First-principles data

Formula; Space group; Case; Theory; Remark; Result; expt.
(10-10) Mo2N3Ta surface; P-31m, trigonal; 8.6 Å film; HSEsol; -; WF 3.82 eV; -
La2Pd6Zn; P-3m1, trigonal; -; r2SCAN+SOC; -; average volume per atom 18.9 A^3/atom; -
BaCaGe4Rh6; P6/mmm, hexagonal; -; r2SCAN; -; average volume per atom 17.7 A^3/atom; -
K2MgH3F; Immm; (001) surface, 13.3 Å film; PET-MAD-S 1.6 (machine-learned potential); -; surface energy σ 0.16 J/m^2; -
AgAl5; P-3m1, trigonal; Ni incorporated on the Al sublattice (Ni_{Al}) (site 1 of 3), 1 in 20; MACE-MPA-0 (machine-learned potential); -; energy of substitution -0.61 eV; -
GeNb6Pt; Pm-3, cubic; -; HSE12s; -; N(E) within ~0.4 eV of EF 1.075 states/eV per atom; -
YAlGe; I4/mmm; La substituting for Y, 1 in 10; r2SCAN+SOC; -; N(E) within ~0.4 eV of EF 0.404 states/eV per atom; -
Ba2Cd2As3; C2/m; neutral As vacancy (7-fold site), 42-atom cell, from the pure elements; HSE06; doubtful: it includes the strain energy of another functional's geometry; E_f 2.73 eV; -
AlInN2; Pmm2, orthorhombic; Sc incorporated on the In sublattice (Sc_{In}) (site 1 of 2), 1 in 12; evGW0@r2SCAN; -; "computed widest DOS gap near the Fermi level EF 1.850 eV; computed E_LUMO − E_HOMO 1.850 eV"; Al0.5In0.5N (alloy, wurtzite, P63mc): optical gap 2.56 eV (film, sputtered on sapphire, degenerate n-type 10^20-10^21 cm-3, Burstein-Moss shifted)
TaNbC2; R3m; -; HSE12s+SOC; -; N(E) within ~0.2 eV of EF 0.055 states/eV per atom; -
V2CrPd; Ama2; -; LDA; doubtful: it includes the strain energy of another functional's geometry; E_f -0.03 eV per atom; -
(010) Ag2CdSeSiTe3 surface; Cm, monoclinic; 8.8 Å film; PBEsol; -; VBM depth below vacuum 5.32 eV; -